Calculated properties

Q: What does RPBE//rev-vdW-DF2 give for adsorbed SiCl2F on Ni–Si-terminated NiSi(010) (lattice constants ordered b < a < c) (remark: the same calculation in rev-vdW-DF2 missed its lab check)?
A: The formation energy (against HF(g), SiH4(g), HCl(g) and H2(g)) is -2.71 eV.

Task: estimate the RPBE//rev-vdW-DF2 result for Sc(CH3NC(CH3)NCH2) adsorbed on Al/Sc-terminated Al3Sc(111) precovered with 12.1 N per nm² (slab area 1.16 × 10⁻¹⁴ cm² per cell) (remark: the same calculation in rev-vdW-DF2 missed its lab check on clean surfaces; the surface itself rearranges; the layer rearranges into a lower form than its reference; the layer has a lower arrangement that the search missed; may include a further rebuilding of the surface).
Answer: formation energy (against Sc(s), CH4(g), NH3(g) and H2(g)) 1.60 eV

Q: What does optB88-vdW//rev-vdW-DF2 give for CHCHCHCCCHO on Mo(110) (remark: the same calculation in rev-vdW-DF2 missed its lab check)?
A: The formation energy (against CH4(g), H2O(g) and H2(g)) is 4.23 eV.

Task: estimate the rev-vdW-DF2 result for Al(CH3)3I adsorbed on Cu(111) (remark: this method missed its lab check; an adsorbate has partly split).
Answer: formation energy (against Al(s), CH4(g), HI(g) and H2(g)) -0.22 eV

Task: estimate the HISS result for F on O's site in amorphous In-Zn oxide (In:Zn = 1:5) (at an O site originally bonded to Zn at 1.96 Å, Zn at 1.99 Å, Zn at 2.01 Å, Zn at 2.09 Å, Fermi level at the conduction band minimum, against ½F2 and ½O2) (remark: a learned potential made the glass; not checked against measurements; one site in one model; includes a lasting rearrangement of the glass).
Answer: formation energy (charge -1) 0.65 eV

Task: estimate the optB88-vdW//rev-vdW-DF2 result for SiHOH on W(110) (remark: the same calculation in rev-vdW-DF2 missed its lab check).
Answer: formation energy (against H2O(g), SiH4(g) and H2(g)) -2.64 eV

Task: estimate the HSE06 (relaxed in HSE06) result for an interstitial O2 molecule in amorphous Ga-Zn oxide (Ga:Zn = 1:2) (at a site beside a void where it rests at charge 0 as a triplet O2 molecule, with O bonded to no metal, and O bonded to Zn at 2.48 Å, Fermi level at the conduction band minimum, against O2 gas) (remark: a learned potential made the glass; not checked against measurements, and a related check on crystals missed; without dispersion; one site in one model; includes a lasting rearrangement of the glass).
Answer: formation energy (charge 0) 0.33 eV and formation energy (charge -2) -1.12 eV

Q: What does DD-PBE0 give for an interstitial N2 in amorphous InGaZnO_x (In:Ga:Zn = 10:1:1) (EF = E_CBM, with respect to N2(g), site bordering a void, geometry at charge 0: N2 molecule, one N with d(N–In) = 2.61 Å, the other without metal bonds) (remark: a learned potential made the glass; not checked against measurements; without dispersion; one site in one model)?
A: The formation energy (charge 0) is 1.82 eV.

Q: What does optB88-vdW//rev-vdW-DF2 give for CH3NHCH/RhSi(011) (MnP-type, Si-terminated, axes b < a < c) (remark: the same calculation in rev-vdW-DF2 missed its lab check)?
A: The formation energy (against CH4(g), NH3(g) and H2(g)) is 1.72 eV.

Task: estimate the RPBE//rev-vdW-DF2 result for Ti(CH3)2Cp adsorbed on N/Ti-terminated TiN(100) (remark: the same calculation in rev-vdW-DF2 missed its lab check).
Answer: formation energy (against Ti(s), CH4(g) and H2(g)) 7.16 eV

Task: estimate the HISS result for oxygen interstitial near the interface between orthorhombic HfO2(100) and amorphous SiO2 (6.2 Å into the amorphous SiO2 from interface 2, bonded to 2 Si at charge 0, bonded to 2 Si at charge -2, Fermi level at the VBM of orthorhombic HfO2, against O2 molecules) (remark: one site in one model; not checked against measurements).
Answer: formation energy (charge 0) 1.88 eV

Task: estimate the r2SCAN+rVV10//rev-vdW-DF2 result for CH3CH(CH3)NC(CH3)N on the mixed cobalt/silicon-terminated CoSi (100) surface (remark: the same calculation in rev-vdW-DF2 missed its lab check; the slab's lower magnetic state isn't used).
Answer: formation energy (against CH4(g), NH3(g) and H2(g)) 4.00 eV

Q: What does RPBE on r2SCAN geometries give for the Vac(Co)^{0} defect in CoSi2 (space group Fm-3m, no. 225) (rich conditions defined by equilibrium with the elemental solids or by vacancy formation energies falling to zero, other intermetallic or compound phases disregarded) (remark: not checked against measurements)?
A: The formation energy (Co-rich) is 2.05 eV and the formation energy (Si-rich) is 0.81 eV.

Q: What does r2SCAN+rVV10//rev-vdW-DF2 give for TiCl2 on the mixed silicon/titanium-terminated Ti5Si3 (0001) surface (remark: the same calculation in rev-vdW-DF2 missed its lab check; run without spin, with rev-vdW-DF2's change with spin added; the program warned about an electronic state; some starts fell apart, so it may be short-lived)?
A: The formation energy (against Ti(s), HCl(g) and H2(g)) is -4.99 eV.

Q: What does rev-vdW-DF2 give for Ru(CO)3 on the (0001) surface of ruthenium precovered with 7.9 oxygen atoms per nm² (slab area 1.02 × 10⁻¹⁴ cm² per cell) (remark: this method missed its lab check on clean surfaces)?
A: The formation energy (against Ru(s), CH4(g), H2O(g) and H2(g)) is 5.12 eV and the change in adsorption energy from the clean surface (positive if weaker) is 1.48 eV.

Task: estimate the r²SCAN result for H interstitial near the amorphous Al2O3/amorphous InGa3Zn2O8 interface (within amorphous InGa3Zn2O8, 3.0 Å off interface 2, attached to 1 O in charge state q = +1, to 1 Ga and 1 In in charge state q = -1, electron chemical potential at the VBM of a-InGa3Zn2O8, H2 molecules as reference) (remark: one site in one model; its depth differs with its charge; not checked against measurements).
Answer: formation energy (charge +1) -2.18 eV

Q: What does r2SCAN+rVV10//rev-vdW-DF2 give for atomic Nb adsorbed on Si-terminated NbSi2(10-12) (remark: the same calculation in rev-vdW-DF2 missed its lab check; the surface itself rearranges)?
A: The formation energy (against Nb(s)) is -0.05 eV.

Q: What does HSE give for an O vacancy in amorphous InGaZnO4 (mean over sites, Fermi level at the conduction band minimum, against ½O2) (remark: a learned potential made the glass; not checked against measurements)?
A: The formation energy (charge +2) is 3.26 eV.

Task: estimate the DD-PBE0 result for one H substituting for O in amorphous In-Ga-Zn oxide (In:Ga:Zn = 2:1:3) (site-averaged, Fermi level at the conduction band minimum (n-type limit), ½O2 and ½H2 references) (remark: a learned potential made the glass; not checked against measurements).
Answer: formation energy (charge +1) 3.23 eV

Q: What does HSE06 (relaxed in HSE06) give for Cl on O's site in amorphous In-Ga-Zn oxide (In:Ga:Zn = 2:1:2) (at an O site originally bonded to Ga at 1.82 Å, In at 2.17 Å, In at 2.27 Å, In at 2.31 Å, Fermi level at the conduction band minimum, against ½Cl2 and ½O2) (remark: a learned potential made the glass; not checked against measurements; one site in one model)?
A: The formation energy (charge +1) is 2.48 eV and the formation energy (charge -1) is 4.51 eV.

Q: What does optB88-vdW//rev-vdW-DF2 give for Hf(NH3)F3 on the mixed hafnium/nitrogen-terminated HfN (100) surface (remark: the same calculation in rev-vdW-DF2 missed its lab check; the program warned about an electronic state)?
A: The formation energy (against Hf(s), HF(g), NH3(g) and H2(g)) is -8.20 eV.

Task: estimate the optB88-vdW//rev-vdW-DF2 result for Ta(CH3CH(CH2)CH3)(CH3)3Cl adsorbed on Al3Ta(110) terminated by a layer of Al atoms (remark: the same calculation in rev-vdW-DF2 missed its lab check; some starts fell apart, so it may be short-lived).
Answer: formation energy (against Ta(s), CH4(g), HCl(g) and H2(g)) 3.10 eV

Task: estimate the r2SCAN+rVV10//rev-vdW-DF2 result for Al(CH2CHCH2)Cl on the mixed aluminum/cobalt-terminated CoAl (110) surface (remark: the same calculation in rev-vdW-DF2 missed its lab check; the slab's lower magnetic state isn't used).
Answer: formation energy (against Al(s), CH4(g), HCl(g) and H2(g)) -0.41 eV

Task: estimate the rev-vdW-DF2 result for CNH2 on the Si-terminated C49-TiSi2(021) surface (a < c < b) (remark: this method missed its lab check).
Answer: formation energy (against CH4(g), NH3(g) and H2(g)) 1.44 eV

Task: estimate the RPBE//rev-vdW-DF2 result for Ir(CH3NC(CH3)NCH2)(CO)2 adsorbed on Ir(111) (remark: the same calculation in rev-vdW-DF2 missed its lab check).
Answer: formation energy (against Ir(s), CH4(g), NH3(g), H2O(g) and H2(g)) 9.00 eV

Q: What does HSE give for hydrogen interstitial defect in a-In-Zn-O, In/Zn = 5/1 (O of the OH group coordinated to 2 In + 1 Zn, avg. of 6 sites, εF at CBM, vs. 1/2 H2) (remark: a learned potential made the glass; not checked against measurements)?
A: The formation energy (charge +1) is -1.31 eV.

Task: estimate the r2SCAN+rVV10//rev-vdW-DF2 result for SiH2N(CH3)2 adsorbed on the Si-terminated Mo3Si(110) surface (remark: the same calculation in rev-vdW-DF2 missed its lab check).
Answer: formation energy (against CH4(g), NH3(g), SiH4(g) and H2(g)) -0.18 eV

Q: What does RPBE//rev-vdW-DF2 give for MoO(HCl)(NH2) adsorbed on Mo/N-terminated β-Mo2N(001) (remark: the same calculation in rev-vdW-DF2 missed its lab check; some starts fell apart, so it may be short-lived)?
A: The formation energy (against Mo(s), HCl(g), NH3(g), H2O(g) and H2(g)) is -0.18 eV.

Q: What does optB88-vdW//rev-vdW-DF2 give for cyclo[CH(SiCl)CHCHCHCH] on the Si termination of PtSi(011) (axis setting b < a < c) (remark: the same calculation in rev-vdW-DF2 missed its lab check)?
A: The formation energy (against HCl(g), SiH4(g), CH4(g) and H2(g)) is 3.16 eV.

Task: estimate the RPBE//rev-vdW-DF2 result for CH2CCH adsorbed on the Si-terminated NiSi2(111) surface (remark: the same calculation in rev-vdW-DF2 missed its lab check).
Answer: formation energy (against CH4(g) and H2(g)) 4.66 eV

Q: What does RPBE//rev-vdW-DF2 give for AlFI on the mixed aluminum/rhodium-terminated RhAl (110) surface (remark: the same calculation in rev-vdW-DF2 missed its lab check; a pose with a barely broken bond is lower; some starts fell apart, so it may be short-lived)?
A: The formation energy (against Al(s), HF(g), HI(g) and H2(g)) is -3.49 eV.

Task: estimate the HSE result for a self-trapped hole center in the peroxide configuration (q = +2) in amorphous In-Ga-Zn oxide (4:1:1 cation ratio) (on atoms within a few Å of an O site of the highest valence state, which started with In bonds of 2.05, 2.11 and 2.15 Å, for EC − EF = 0, perfect film taken as zero) (remark: a learned potential made the glass; not checked against measurements, and a related check on crystals missed; one site in one model).
Answer: formation energy (charge +2) 2.64 eV